Simulation summary

Calculations on W4C3 (tungsten carbide) in R3m, No. 160 with PBEsol yield a ΔHf of 0.07 eV/atom. With r2SCAN, we obtain for intermetallic MoRhNi in P6_3/mmc, No. 194 (remark: doubtful) a min. optical phonon freq. at Γ (imag. as negative) of 15.09 1/cm. Calculations on Ta3B4 (tantalum boride) in Immm, No. 71 with HSE06 yield a ΔHf of -0.88 eV/atom. Calculations on Z-phase CrNTa in P4/nmm, No. 129 with MACE-MPA-0 (machine-learned potential) (remark: without LO-TO splitting) yield a maximum zone-center phonon frequency (no LO-TO splitting) of 408 1/cm. With rev-vdW-DF2, we obtain for intermetallic V6Pd2CuAu in Amm2, No. 38 a volume per atom of 14.0 A^3/atom. Calculations on Cs2InBr5 (cesium indium bromide) in P4/mmm, No. 123 with PBEsol+D3(BJ) yield a ΔHf of -1.62 eV/atom. Calculations on intermetallic BaAgInGa2 in Imm2, No. 44 with MACE-MPA-0 (machine-learned potential) yield a bulk elastic modulus of 39 GPa. Calculations on intermetallic SrAuZnGa2 in I-4m2, No. 119 with PET-OMAD-S (machine-learned potential) (remark: without LO-TO splitting) yield a maximum zone-center phonon frequency (no LO-TO splitting) of 199 1/cm.